First-principles data

tBuCOOH adsorbed on amorphous SiO2 with 4.1 Si-CH3 per nm² (non-dissociative adsorption, θ = 0.69 nm⁻²) was studied in r²SCAN+rVV10 (remark: one small patch, and a learned potential made the glass; at best metastable, as a reacted form is lower in r2SCAN+rVV10), where its deformation energy of the surface equals 0.03 eV, its deformation energy of the adsorbate equals 0.04 eV, its interaction energy of the deformed adsorbate and surface equals -0.67 eV and its nonlocal dispersion term of the adsorption energy equals -0.26 eV.
Me2S2 adsorbed on bare Cu(111) (coverage 1.14 per nm², intact) was studied in r²SCAN+rVV10 (remark: at best metastable, as a reacted form is lower in r2SCAN+rVV10), where its deformation energy of the surface equals 0.09 eV, its deformation energy of the adsorbate equals 0.13 eV, its interaction energy of the deformed adsorbate and surface equals -1.49 eV and its nonlocal dispersion term of the adsorption energy equals -0.49 eV.
Within r²SCAN+rVV10, EtSH adsorbed on fluorinated monoclinic HfO2(001), with 7.6 bridging F per nm² (coverage 0.95 per nm², intact) (remark: one of several forms of this termination; the surface is metastable, as it has a lower form) is found to have a deformation energy of the surface of 0.24 eV, a deformation energy of the adsorbate of 0.02 eV, an interaction energy of the deformed adsorbate and surface of -1.46 eV and a nonlocal dispersion term of the adsorption energy of -0.32 eV.
Within r²SCAN+rVV10, atomic H adsorbed on fluorinated monoclinic ZrO2(-111), with 18.0 F per nm² (surface coverage 0.75 /nm²) (remark: the surface is metastable, as it has a lower form; a bond of the surface opens) is found to have a deformation energy of the surface of 2.06 eV, an interaction energy of the deformed adsorbate and surface of -3.14 eV, a nonlocal dispersion term of the adsorption energy of -0.02 eV, a zero-point energy change on adsorption of 0.27 eV and a highest harmonic wavenumber of the adsorbate of 2360 cm-1.
Within r²SCAN+rVV10, SiPh(OMe)3 adsorbed on Si(100)-(2×1), with one Cl on each dimer atom (coverage 0.42 per nm², intact) is found to have a deformation energy of the surface of 0.01 eV, a deformation energy of the adsorbate of 0.05 eV, an interaction energy of the deformed adsorbate and surface of -0.62 eV and a nonlocal dispersion term of the adsorption energy of -0.41 eV.
tBuOH adsorbed on Ru(0001), with a full layer of H in fcc hollows (non-dissociative adsorption, θ = 0.99 nm⁻²) was studied in r²SCAN+rVV10, where its deformation energy of the surface equals 0.01 eV, its deformation energy of the adsorbate equals 0.00 eV, its interaction energy of the deformed adsorbate and surface equals -0.45 eV and its nonlocal dispersion term of the adsorption energy equals -0.33 eV.
atomic F adsorbed on hydroxylated bixbyite In2O3(111), with 3.4 bridging OH per nm² (surface coverage 0.56 /nm²) was studied in r²SCAN+rVV10 (remark: the gap nearly closes, so it's sensitive to the cell and method), where its deformation energy of the surface equals 0.72 eV, its interaction energy of the deformed adsorbate and surface equals -3.08 eV, its nonlocal dispersion term of the adsorption energy equals -0.07 eV, its zero-point energy change on adsorption equals 0.05 eV and its highest harmonic wavenumber of the adsorbate equals 464 cm-1.
acetic acid adsorbed on fluorinated anatase TiO2(101), with 5.2 terminal F and 5.2 bridging F per nm² (non-dissociative adsorption, θ = 0.86 nm⁻²) was studied in r²SCAN+rVV10, where its deformation energy of the surface equals 1.00 eV, its deformation energy of the adsorbate equals 0.12 eV, its interaction energy of the deformed adsorbate and surface equals -1.84 eV and its nonlocal dispersion term of the adsorption energy equals -0.29 eV.
Within r²SCAN+rVV10, CF adsorbed on bare α-Al2O3(0001) (coverage 0.73 per nm², intact) (remark: at best metastable, as a reacted form is lower in r2SCAN+rVV10) is found to have a deformation energy of the surface of 1.07 eV, a deformation energy of the adsorbate of 0.07 eV, an interaction energy of the deformed adsorbate and surface of -2.89 eV, a nonlocal dispersion term of the adsorption energy of -0.15 eV, a zero-point energy change on adsorption of 0.10 eV and a highest harmonic wavenumber of the adsorbate of 1235 cm-1.
TiCl4 adsorbed at the bare TiN(111) surface terminated by Ti atoms (non-dissociative adsorption, θ = 1.08 nm⁻²) was studied in r²SCAN+rVV10 (remark: partly dissociated, with a bond stretched by over 18%; may include a change of the slab's magnetic state; the slab's magnetism is unchecked; the slab's magnetism is probably much exaggerated; at best metastable, as a reacted form is lower in r2SCAN+rVV10), where its deformation energy of the surface equals 0.16 eV, its deformation energy of the adsorbate equals 5.48 eV, its interaction energy of the deformed adsorbate and surface equals -11.28 eV, its nonlocal dispersion term of the adsorption energy equals -0.73 eV, its zero-point energy change on adsorption equals 0.00 eV and its highest harmonic wavenumber of the adsorbate equals 323 cm-1.
Cl2 adsorbed on amorphous Si3N4 with 4.3 NH2 and 4.3 NH per nm² (coverage 0.86 per nm², intact) was studied in r²SCAN+rVV10 (remark: one small patch, and a learned potential made the glass; the surface is metastable, as it has a lower form), where its deformation energy of the surface equals 0.25 eV, its deformation energy of the adsorbate equals 0.51 eV, its interaction energy of the deformed adsorbate and surface equals -1.81 eV, its nonlocal dispersion term of the adsorption energy equals -0.23 eV, its zero-point energy change on adsorption equals 0.03 eV and its highest harmonic wavenumber of the adsorbate equals 283 cm-1.
SiHCl3 adsorbed on hydroxylated wurtzite ZnO(10-10), with 3.0 terminal OH, 3.0 bridging OH and 3.0 H2O per nm² (non-dissociative adsorption, θ = 0.75 nm⁻²) was studied in r²SCAN+rVV10 (remark: at best metastable, as a reacted form is lower in r2SCAN+rVV10; a bond of the surface opens), where its deformation energy of the surface equals 2.59 eV, its deformation energy of the adsorbate equals 3.53 eV, its interaction energy of the deformed adsorbate and surface equals -7.25 eV, its nonlocal dispersion term of the adsorption energy equals -0.52 eV, its zero-point energy change on adsorption equals 0.05 eV and its highest harmonic wavenumber of the adsorbate equals 2117 cm-1.